Formula & Symmetry & Case & experiment & Functional & Remark & ΔH$_f$ [eV/atom] \\
\hline
intermetallic SrSn$_2$ & P6/mmm, hexagonal & - & - & DFT (LDA) & - & -0.51 \\
bismuth lead niobium oxide (BiPb$_2$NbO$_6$) & Pmm2, orthorhombic & - & - & DFT (LDA) & doubtful: it includes the strain energy of another functional's geometry & -1.91 \\
intermetallic CaYbMg$_4$Bi$_4$ & C2/m, monoclinic & - & - & DFT-PBEsol & - & -0.58 \\
Ge2 In1 Te5 Y1 & P3m1, trigonal & - & - & rev-vdW-DF2 & - & -0.49 \\
thallium manganese oxide (Tl$_2$Mn$_2$O$_3$) & P4$_3$2$_1$2, tetragonal & - & - & PBE+U & - & -1.35 \\
4H-SiC & - & initial space group P63mc, form 1 & formation enthalpy = -66.6 kJ/mol (4H) & DFT-r2SCAN & doubtful: it includes the strain energy of another functional's geometry & -0.36 \\
mercury cobalt oxide (HgCo$_5$O$_8$) & F$\bar{4}$3m, cubic & - & - & PBE+U & - & -1.21 \\
AgInSn2 & P-3m1 & - & - & PET-OMat-S (machine-learned potential) & - & 0.06 \\
chalcopyrite CuAlS$_2$ & I$\bar{4}$2d, tetragonal & - & - & rSCAN & doubtful: it includes the strain energy of another functional's geometry & -0.99 \\
tantalum oxide (Ta$_2$O$_5$) & C2/m, monoclinic & - & Ta2O5 (phase not stated): formation enthalpy = -489 kcal/mol (298 K) & LAK & doubtful: it includes the strain energy of another functional's geometry & -3.07 \\
platinum nickel germanide (PtNiGe$_2$) & Pmn2$_1$, orthorhombic & - & - & MS2 & doubtful: it includes the strain energy of another functional's geometry & -0.42 \\
lutetium indium gallium oxide (LuInGa$_2$O$_6$) & P$\bar{3}$m1, trigonal & - & - & DFT-PBE & - & -2.16 \\
S3 Se3 Ti1 W2 & P3m1, trigonal & - & - & DFT-PBEsol & doubtful: it includes the strain energy of another functional's geometry & -0.74 \\
magnesium mercury zinc telluride (Mg$_2$HgZn$_3$Te$_6$) & P3m1, trigonal & - & - & DFT-PBEsol & - & -0.47 \\
SrPbHf2O6 & P4/mmm & - & - & DFT-PBE & - & -2.94 \\
Hf1 O8 Si1 Zr2 & Cmmm, orthorhombic & - & - & DFT-PBE & - & -3.09 \\
tin lead silicide (Sn$_2$Pb$_5$Si) & P3m1, trigonal & - & - & DFT-PBEsol & - & 0.33 \\
InB5N4P2 & P3m1 & - & - & PBE+D3(BJ) & - & 0.08 \\
copper gallium oxide (CuGaO$_2$) & P3m1, trigonal & - & - & DFT-r2SCAN & doubtful: it includes the strain energy of another functional's geometry & -1.19 \\
calcium strontium hafnium oxide (CaSrHf$_2$O$_6$) & P4/mmm, tetragonal & - & - & DFT-PBE & - & -3.29 \\
intermetallic Pt$_3$Ga$_7$ & Im$\bar{3}$m, cubic & - & - & DFT-r2SCAN & - & -0.56 \\
indium gallium aluminum arsenide (In$_2$GaAlAs$_4$) & R3m, rhombohedral & - & - & SevenNet-0+D3(BJ) (machine-learned potential) & - & -0.25 \\
α-quartz SiO$_2$ & P3$_2$21, trigonal & - & formation enthalpy = -911 kJ/mol (α-quartz, 298 K) & DFT-r2SCAN & doubtful: it includes the strain energy of another functional's geometry & -3.04 \\
S2 Se2 Ti1 V1 & P2/m, monoclinic & - & - & PBE+D3(BJ) & - & -1.04 \\